Simulation summary

Calculations on a substitutional niobium impurity at the tungsten site (site 2 of 2) in MoWN2 (space group P3m1) (1-in-8 replacement) with DFT-PBEsol yield a unit cell dimension a of 5.684 Å, a c of 5.679 Å, a ⟨d_NN⟩ (dopant site, 6-fold coordination) of 2.189 Å and an atomic volume change ΔΩ/Ω_0 of 0.301 %.
With DFT (r2SCAN), we obtain for a substitutional indium impurity at the tin site in SnSi3CGe3 (space group Pmm2) (1-in-4 replacement) a unit cell dimension a of 3.614 Å, a b of 7.844 Å, a c of 5.389 Å, a ⟨d_NN⟩ (dopant site, 4-fold coordination) of 2.622 Å and an atomic volume change ΔΩ/Ω_0 of -1.321 %.
With optB86b-vdW, we obtain for SiGe (space group Cm) a theoretical HOMO-LUMO energy gap ΔE_HL of 0.000 eV.
Calculations on ZnCdCl4 (space group C2/m) with PBE+D3 (remark: doubtful: it includes the strain energy of another functional's geometry) yield an E_form of -1.18 eV per atom.
Calculations on SnPbTe2 (space group R-3m) with DFT-PBE yield a unit cell dimension a of 4.587 Å and a c of 22.50 Å.
With DFT-PBEsol, we obtain for AlGaS3 (space group Cm) a lowest optical-branch frequency at the BZ center (negative for an imaginary mode) of 73.15 1/cm.
With DFT-PBE, we obtain for a neutral lead-site vacancy in rock-salt PbTe (Te-rich limit, 32-atom supercell) a defect formation energy of 1.37 eV.
With HSE06@PBE, we obtain for the (11-20) surface plane of SnGeSeTe (space group R3m) (thickness t = 4.2 Å) an ionization potential (IP) of 4.91 eV.
Calculations on the (11-20) surface plane of V2CSi (space group R-3m) (thickness t = 8.6 Å) with DFT-PBEsol yield a density of states within about 0.2 eV of the Fermi energy of 0.774 states/eV per atom.
Calculations on the (001) surface plane of AgP2 (space group P21/c) (thickness t = 10.7 Å) with DFT-PBEsol yield an ionization potential (IP) of 5.14 eV.
Calculations on the (10-10) surface of TaMoN2 (space group P-3m1) (5.0 Å film) with DFT-PBE yield an electron work function of 4.56 eV.
Calculations on SiGeN2O (space group Cc) with SevenNet-0+D3(BJ) (machine-learned potential) yield an average volume per atom of 12.8 Å3/atom.
With DFT-PBE, we obtain for the (10-10) surface plane of Al3Ni2Co (space group P-3m1) (thickness t = 10.5 Å) (remark: doubtful: it includes the strain energy of another functional's geometry) a surface energy γ of 2.15 J/m².
Calculations on S substituting for N (next to 6 Ti) in Ti3InN4 (space group Pm-3m) (1 in 16) with DFT (LDA) (remark: doubtful: it includes the strain energy of another functional's geometry) yield an energy of substitution of 0.98 eV.
Calculations on SrZn2Cu3 (space group P6/mmm) with DFT-PBEsol yield a density of states within about 0.4 eV of the Fermi energy of 0.390 states/eV per atom, a largest normal-mode wavenumber at the simulation cell's Brillouin-zone center of 231.5 1/cm and an alloy formation enthalpy from the P6/mmm parent compounds SrCu5 and SrZn5 of -22.53 meV per atom.
Calculations on a (111) film of TiCo3 (about 8 Å thick, with Al for the outermost Co) with DFT-PBEsol yield an electron work function of 4.10 eV.